When Cs2CdGeSO3 (space group P1) is calculated with HSE06 hybrid DFT, the mean nearest-neighbour distance of S is 2.251 Å. When CuMn2S4 (space group Fd-3m) is calculated with DFT (PBEsol), the bulk modulus K is 114 GPa. We ran r2SCAN meta-GGA on a neutral As vacancy in Co3AsO8 (space group R-3m) (supercell of 48 atoms) and found that its N(E) within ~0.4 eV of E_F is 0.321 states/eV per atom, its degree of spin polarisation around E_F is -88.70 %, its total spin magnetic moment of the cell is 13 μ_B and its largest local magnetic moment (spin contribution) is 0.689 μ_B. We ran r2SCAN+D3(BJ)+SOC on a neutral Nb vacancy (site 3 of 5) in Nb14WZn (space group P4/mmm) (supercell of 32 atoms) and found that its N(E) within ~0.4 eV of E_F is 1.001 states/eV per atom. When the (001) facet of TiNiAl2 (space group Cmcm) (6.2 Å slab) is calculated with r2SCAN meta-GGA, the mean nearest-neighbour distance is 2.426 Å, the vertical distance between the film's topmost and bottommost nuclei is 5.560 Å and the shortest interatomic contact is 2.375 Å. When the (001) facet of RbFeS2 (space group C2/c) (4.8 Å slab) is calculated with DFT-LDA, the N(E) within ~0.2 eV of E_F is 0.893 states/eV per atom, the degree of spin polarisation around E_F is -34.68 % and the largest local magnetic moment (spin contribution) is 2.137 μ_B. When AlB3N4 (space group R3m) is calculated with r2SCAN meta-GGA, the lattice constant a is 2.702 Å and the cell parameter along the c axis is 26.58 Å. When the (110) surface of MgScPtAu (space group F-43m) (11.5 Å film) is calculated with r2SCAN meta-GGA, the mean nearest-neighbour distance is 2.758 Å, the vertical distance between the film's topmost and bottommost nuclei is 9.407 Å and the shortest interatomic contact is 2.653 Å. We ran SG4 on Ta2NbMo5 (space group I4/mmm) and found that its N(E) within ~0.2 eV of E_F is 0.534 states/eV per atom. When the (001) surface of LiUN2 (space group I41/amd) (16.5 Å film) is calculated with PET-OMat-S (machine-learned potential), the specific surface energy is 0.66 J/m^2. When Fr4TlBr5 (space group I4) is calculated with DFT (PBEsol), the V/N is 46.5 A^3/atom. We ran PET-MAD-S 1.6 (machine-learned potential) on a neutral Sc-on-Ru antisite in ScRuGa (space group P-62m) (pure-element reservoirs, 27-atom supercell) and found that its formation energy E_f is 1.01 eV. When Tl substituting for Hg (2-fold site) in Hg3PI3 (space group Pm) (1 in every 12 substituted) is calculated with HSE06 hybrid DFT, the computed HOMO-LUMO energy gap ΔE_HL is 0.693 eV, the total spin magnetic moment of the cell is 1 μ_B and the largest local magnetic moment (spin contribution) is 0.228 μ_B. When a neutral W vacancy in WAl3 (space group Pmm2) (32-atom cell, W-rich) is calculated with optB88-vdW (remark: doubtful: it includes the strain energy of another functional's geometry), the formation energy E_f is 1.05 eV. We ran MACE-MPA-0 (machine-learned potential) on a neutral As vacancy (site 5 of 5) in In2Ga5P2As5 (space group Imm2) (pure-element reservoirs, 28-atom supercell) and found that its formation energy E_f is 2.49 eV. When the (100) facet of UPtGe (space group Imm2) (8.7 Å slab) is calculated with DFT (PBEsol), the magnetization M is 0.72 μ_B/atom.